distorted form of the adsorbate-free c-TaN(100) surface, surface Ta atom (bonded to 5 N, and to Si of the adsorbate; 0.6 Å below the adsorbate-free surface's top heavy atom) beside intact adsorbed Si2Cl6, adsorbed at a surface density of 0.65 × 10¹⁴ per cm² | r2SCAN ΔSCF on r2SCAN+rVV10 geometries (remark: its lab check passed, but had no case like this; the thin slab distorts; the surface is metastable, as it has a lower form; partly dissociated, with a bond stretched by over 18%; the slab is probably too thin, so it may be 0.4 eV off; its calibration, in a metal, may not carry over) | Ta 4f7/2 core-level binding energy (CLBE, Fermi-level reference, aligned to one measured peak): 23.80 eV